{"compound": "monoclinic ordered Na0.4K0.6Br", "space_group": "C2/m", "method": "GW (G0W0@r2SCAN)", "calculated band gap [eV]": 6.93}